Compound, Symmetry, Case, Theory, Remark, Result
baddeleyite (ZrO2), -, "complex formed by germanium substituting for zirconium and strontium substituting for zirconium, in its lowest form at each charge", DD-r2SCAN, the pair may not be bound; not checked against measurements, "lowest of the three principal elastic dipole components, charge -4, Fermi level pinned to the VBM (positive = lattice dilation) 21.6 eV; middle of the three eigenvalues of the elastic dipole P, charge state q = -4, Fermi level pinned at the VBM, P > 0 for expansion 30.3 eV; highest principal component of the elastic dipole tensor, P_max (charge state -4, Fermi level at the valence band maximum, positive for expansion of the host) 46.5 eV"
ordered Hf0.5Zr0.5O2, Pc, "complex formed by magnesium substituting for hafnium and tungsten substituting for hafnium, an ordered alloy, in its lowest form at each charge", DD-r2SCAN, the supercell may bias an open shell's anisotropy; not checked against measurements, "lowest of the three principal elastic dipole components, charge -1, Fermi level pinned to the VBM (positive = lattice dilation) -6.8 eV; middle of the three eigenvalues of the elastic dipole P, charge state q = -1, Fermi level pinned at the VBM, P > 0 for expansion -4.2 eV; highest principal component of the elastic dipole tensor, P_max (charge state -1, Fermi level at the valence band maximum, positive for expansion of the host) -1.2 eV"
4H-SiC, P63mc, "complex formed by a carbon-on-silicon antisite defect and phosphorus substituting for silicon, in its lowest form at each charge", DFT-r2SCAN, not checked against measurements, "lowest of the three principal elastic dipole components, charge -1, Fermi level pinned to the VBM (positive = lattice dilation) -17.9 eV; middle of the three eigenvalues of the elastic dipole P, charge state q = -1, Fermi level pinned at the VBM, P > 0 for expansion -14.4 eV; highest principal component of the elastic dipole tensor, P_max (charge state -1, Fermi level at the valence band maximum, positive for expansion of the host) 3.7 eV"
rock salt MgO, -, "complex formed by lithium substituting for magnesium and nitrogen substituting for oxygen, in its lowest form at each charge", DFT-HSE06, the supercell may bias an open shell's anisotropy; not checked against measurements, "lowest of the three principal elastic dipole components, charge +3, Fermi level pinned to the VBM (positive = lattice dilation) 10.0 eV; middle of the three eigenvalues of the elastic dipole P, charge state q = +3, Fermi level pinned at the VBM, P > 0 for expansion 13.2 eV; highest principal component of the elastic dipole tensor, P_max (charge state +3, Fermi level at the valence band maximum, positive for expansion of the host) 25.1 eV"
m-HfO2, -, "complex formed by tantalum substituting for hafnium and nitrogen at an interstitial site, in its lowest form at each charge", DFT-HSE06, the pair may not be bound; the supercell may bias an open shell's anisotropy; not checked against measurements, "lowest of the three principal elastic dipole components, charge +3, Fermi level pinned to the VBM (positive = lattice dilation) -2.8 eV; middle of the three eigenvalues of the elastic dipole P, charge state q = +3, Fermi level pinned at the VBM, P > 0 for expansion 6.1 eV; highest principal component of the elastic dipole tensor, P_max (charge state +3, Fermi level at the valence band maximum, positive for expansion of the host) 8.5 eV"
alpha-GaN, -, "complex formed by zinc substituting for gallium and fluorine at an interstitial site, in its lowest form at each charge", DD-r2SCAN, not checked against measurements, "lowest eigenvalue of the elastic dipole tensor in charge state 0 (positive for lattice expansion) 10.1 eV; intermediate eigenvalue of the elastic dipole tensor in charge state 0 (positive for lattice expansion) 12.3 eV; highest principal component of the elastic dipole tensor, P_max (charge state 0, positive for expansion of the host) 22.3 eV"
rutile GeO2, P42/mnm, "interstitial Cr, in the lowest form on its migration path", DFT-PBEsol, a rival form or path lies close; the supercell may bias an open shell's anisotropy; not checked against measurements, "lowest of the three principal elastic dipole components, charge +3, Fermi level pinned to the VBM (positive = lattice dilation) 12.3 eV; middle of the three eigenvalues of the elastic dipole P, charge state q = +3, Fermi level pinned at the VBM, P > 0 for expansion 19.7 eV; highest principal component of the elastic dipole tensor, P_max (charge state +3, Fermi level at the valence band maximum, positive for expansion of the host) 37.2 eV"
wurtzite AlN, -, "vanadium substituting for aluminum, in its lowest form at each charge", DFT-HSE06, not checked against measurements, "lowest eigenvalue of the elastic dipole tensor in charge state 0 (positive for lattice expansion) 2.8 eV; intermediate eigenvalue of the elastic dipole tensor in charge state 0 (positive for lattice expansion) 5.8 eV; highest principal component of the elastic dipole tensor, P_max (charge state 0, positive for expansion of the host) 5.8 eV"
beta-Ga2O3, C2/m, "Zr on Ga's site next to interstitial H, in its lowest form at each charge", DD-r2SCAN, not checked against measurements, "lowest eigenvalue of the elastic dipole tensor in charge state 0 (positive for lattice expansion) 11.6 eV; intermediate eigenvalue of the elastic dipole tensor in charge state 0 (positive for lattice expansion) 16.3 eV; highest principal component of the elastic dipole tensor, P_max (charge state 0, positive for expansion of the host) 17.3 eV"
bixbyite In2O3, Ia-3, "Mg on In's site next to Sn on In's site, in its lowest form at each charge", DFT-r2SCAN, not checked against measurements, "lowest eigenvalue of the elastic dipole tensor in charge state 0 (positive for lattice expansion) -8.2 eV; intermediate eigenvalue of the elastic dipole tensor in charge state 0 (positive for lattice expansion) -7.4 eV; highest principal component of the elastic dipole tensor, P_max (charge state 0, positive for expansion of the host) -5.7 eV"
zircon-type HfSiO4, -, "complex formed by chlorine substituting for oxygen and a vacancy on the oxygen sublattice, in the lowest form on its migration path", DD-r2SCAN, not checked against measurements, "lowest of the three principal elastic dipole components, charge +1, Fermi level pinned to the VBM (positive = lattice dilation) -2.8 eV; middle of the three eigenvalues of the elastic dipole P, charge state q = +1, Fermi level pinned at the VBM, P > 0 for expansion 5.5 eV; highest principal component of the elastic dipole tensor, P_max (charge state +1, Fermi level at the valence band maximum, positive for expansion of the host) 24.1 eV"
zinc-blende ZnSe, F-43m, "vacancy of Se next to a vacancy of Zn, in its lowest form at each charge", DFT-HSE06, not checked against measurements, "lowest of the three principal elastic dipole components, charge -2, Fermi level pinned to the VBM (positive = lattice dilation) -17.1 eV; middle of the three eigenvalues of the elastic dipole P, charge state q = -2, Fermi level pinned at the VBM, P > 0 for expansion -17.1 eV; highest principal component of the elastic dipole tensor, P_max (charge state -2, Fermi level at the valence band maximum, positive for expansion of the host) -9.9 eV"
cubic diamond (C), -, "complex formed by a substitutional beryllium dopant and a substitutional nitrogen dopant, in its lowest form at each charge", DD-r2SCAN, -, "lowest eigenvalue of the elastic dipole tensor in charge state 0 (positive for lattice expansion) 4.1 eV; intermediate eigenvalue of the elastic dipole tensor in charge state 0 (positive for lattice expansion) 11.8 eV; highest principal component of the elastic dipole tensor, P_max (charge state 0, positive for expansion of the host) 12.8 eV"
CuAu-type In0.5Ga0.5As, -, "mercury substituting for gallium, an ordered alloy, in its lowest form at each charge", DFT-r2SCAN, not checked against measurements, "lowest of the three principal elastic dipole components, charge -1, Fermi level pinned to the VBM (positive = lattice dilation) 3.6 eV; middle of the three eigenvalues of the elastic dipole P, charge state q = -1, Fermi level pinned at the VBM, P > 0 for expansion 3.6 eV; highest principal component of the elastic dipole tensor, P_max (charge state -1, Fermi level at the valence band maximum, positive for expansion of the host) 5.2 eV"
zinc blende InP, -, "gold substituting for indium, in its lowest form at each charge", DFT-HSE06, -, "lowest of the three principal elastic dipole components, charge -1, Fermi level pinned to the VBM (positive = lattice dilation) -6.8 eV; middle of the three eigenvalues of the elastic dipole P, charge state q = -1, Fermi level pinned at the VBM, P > 0 for expansion -1.8 eV; highest principal component of the elastic dipole tensor, P_max (charge state -1, Fermi level at the valence band maximum, positive for expansion of the host) -1.8 eV"
sinoite (Si2N2O), -, "complex formed by carbon substituting for nitrogen and phosphorus substituting for silicon, in its lowest form at each charge", DD-r2SCAN, the pair may not be bound; not checked against measurements, "lowest of the three principal elastic dipole components, charge -2, Fermi level pinned to the VBM (positive = lattice dilation) 5.5 eV; middle of the three eigenvalues of the elastic dipole P, charge state q = -2, Fermi level pinned at the VBM, P > 0 for expansion 12.4 eV; highest principal component of the elastic dipole tensor, P_max (charge state -2, Fermi level at the valence band maximum, positive for expansion of the host) 21.6 eV"
rutile SnO2, -, "complex formed by indium substituting for tin and niobium substituting for tin, in its lowest form at each charge", DFT-HSE06, the supercell may bias an open shell's anisotropy; not checked against measurements, "lowest of the three principal elastic dipole components, charge +1, Fermi level pinned to the VBM (positive = lattice dilation) -2.0 eV; middle of the three eigenvalues of the elastic dipole P, charge state q = +1, Fermi level pinned at the VBM, P > 0 for expansion 3.5 eV; highest principal component of the elastic dipole tensor, P_max (charge state +1, Fermi level at the valence band maximum, positive for expansion of the host) 9.7 eV"
wurtzite ZnO, P63mc, "Al on Zn's site next to N on O's site, in its lowest form at each charge", DFT-HSE06, not checked against measurements, "lowest eigenvalue of the elastic dipole tensor in charge state 0 (positive for lattice expansion) -3.4 eV; intermediate eigenvalue of the elastic dipole tensor in charge state 0 (positive for lattice expansion) -3.2 eV; highest principal component of the elastic dipole tensor, P_max (charge state 0, positive for expansion of the host) -3.0 eV"
α-Al2O3, R-3c, "interstitial Ag, in its lowest form at each charge", DFT-HSE06, the same atoms are lower as another defect; not checked against measurements, "lowest of the three principal elastic dipole components, charge +1, Fermi level pinned to the VBM (positive = lattice dilation) 23.5 eV; middle of the three eigenvalues of the elastic dipole P, charge state q = +1, Fermi level pinned at the VBM, P > 0 for expansion 23.5 eV; highest principal component of the elastic dipole tensor, P_max (charge state +1, Fermi level at the valence band maximum, positive for expansion of the host) 41.0 eV"
cubic Y2O3, -, "complex formed by aluminum substituting for yttrium and zirconium substituting for yttrium, in its lowest form at each charge", DD-r2SCAN, "the supercell may bias an open shell's anisotropy; unreliable, as a carrier is only weakly bound; not checked against measurements", "lowest eigenvalue of the elastic dipole tensor in charge state 0 (positive for lattice expansion) -22.6 eV; intermediate eigenvalue of the elastic dipole tensor in charge state 0 (positive for lattice expansion) -11.5 eV; highest principal component of the elastic dipole tensor, P_max (charge state 0, positive for expansion of the host) -6.1 eV"
BN, F-43m, "complex formed by magnesium substituting for boron and magnesium substituting for boron, in its lowest form at each charge", DD-r2SCAN, not checked against measurements, "lowest of the three principal elastic dipole components, charge -1, Fermi level pinned to the VBM (positive = lattice dilation) 37.4 eV; middle of the three eigenvalues of the elastic dipole P, charge state q = -1, Fermi level pinned at the VBM, P > 0 for expansion 57.4 eV; highest principal component of the elastic dipole tensor, P_max (charge state -1, Fermi level at the valence band maximum, positive for expansion of the host) 59.4 eV"
bcc Nb, -, "helium at an interstitial site, in the lowest form on its migration path", DFT-PBEsol, this method missed its lab check, "algebraically smallest eigenvalue of P_ij, the elastic dipole tensor (positive if the crystal expands) 6.7 eV; median of the three elastic dipole tensor eigenvalues (positive when the crystal tends to expand) 6.7 eV; largest eigenvalue of the defect force-dipole tensor (positive when the defect expands the lattice) 7.9 eV"
cubic CdTe, -, "complex formed by sodium substituting for cadmium and a vacancy on the cadmium sublattice, in its lowest form at each charge", DFT-r2SCAN, the pair may not be bound; not checked against measurements, "lowest of the three principal elastic dipole components, charge -3, Fermi level pinned to the VBM (positive = lattice dilation) -5.5 eV; middle of the three eigenvalues of the elastic dipole P, charge state q = -3, Fermi level pinned at the VBM, P > 0 for expansion -5.4 eV; highest principal component of the elastic dipole tensor, P_max (charge state -3, Fermi level at the valence band maximum, positive for expansion of the host) -5.0 eV"
C-type Sc2O3, -, "complex formed by aluminum substituting for scandium and zirconium substituting for scandium, in its lowest form at each charge", DFT-r2SCAN, not checked against measurements, "lowest of the three principal elastic dipole components, charge -1, Fermi level pinned to the VBM (positive = lattice dilation) -5.0 eV; middle of the three eigenvalues of the elastic dipole P, charge state q = -1, Fermi level pinned at the VBM, P > 0 for expansion -2.5 eV; highest principal component of the elastic dipole tensor, P_max (charge state -1, Fermi level at the valence band maximum, positive for expansion of the host) -0.7 eV"